formula; space group; system; theory; result
Mn3Nb(PO4)6; R3; -; r2SCAN+U; D_calc 3.25 g cm⁻³
Y2Co; C2/m; -; r2SCAN meta-GGA; C46 -2.3 GPa
Sc6Co2Au; Immm; -; r2SCAN meta-GGA; Co spin moment magnitude (with SOC) 0.67 μ_B
Bi2ZnZrO6; R3; -; r2SCAN meta-GGA; calculated smallest same-k valence-to-conduction gap with SOC 3.25 eV
Ba2PdCuSb2; P-6m2; 121Sb Mössbauer spectrum; r2SCAN+rVV10; mean isomer shift δ with respect to InSb 1.48 mm/s
FeNiCu; Imm2; -; r2SCAN meta-GGA; "orbital-resolved DOS at EF for Fe 3d (eV⁻¹ per Fe atom) 0.57; orbital-resolved DOS at EF for Ni 3d (eV⁻¹ per Ni atom) 0.42; orbital-resolved DOS at EF for Cu 3d (eV⁻¹ per Cu atom) 0.10"
DyAl3; P63/mmc; -; r2SCAN meta-GGA; "Im ε_inter at ħω = 0.5 eV 50; Im ε_inter at ħω = 0.75 eV 45; Im ε_inter at ħω = 1 eV 41; Im ε_inter at ħω = 1.25 eV 35; Im ε_inter at ħω = 1.5 eV 31; Im ε_inter at ħω = 2 eV 30"
Ba2Ru2Ge2C; C2/m; -; r2SCAN meta-GGA; average interband dielectric loss factor ε″ over the 800–2500 nm band 16